First-principles data

Cl/NiSi(010), MnP-type substrate, Cl coverage of 4.4 atoms/nm² after random deposition and anneal (2 structures sampled and averaged, surface repeat unit of 114 Å²) was studied in r²SCAN, where its d(Si–Cl), mean over bonds between added atoms and substrate equals 2.10 Å.

(111)-oriented fluorite-phase CoSi2, terminated by Si, with chlorine deposited at random positions (4.1 at./nm²) and annealed (mean over 2 realizations, cleaved with the outermost layer 0.77 Å above the underlying (Co) layer, in-plane cell area 147 Å²) was studied in r²SCAN, where its d(Si–Cl), mean over bonds between added atoms and substrate equals 2.06 Å.